PBEsol gives Fr3CsBr4Cl4 in Amm2 a K0 of 9 GPa.
r2SCAN gives LaO6Sc3 in R-3 a me* of 1.56 m0.
PBEsol predicts that I6PoRb2 in I4/m has a lowest optical phonon frequency at Γ (imaginary shown as negative) of 18.96 cm⁻¹, a mean electronic dielectric constant ε∞ of 5.574 and a directionally averaged long-wavelength refractive index of 2.361.
optPBE-vdW predicts that KCdSbCl6 in P312 (-3% biaxial strain in the (0001) plane) has a volume of 30 Å3/atom.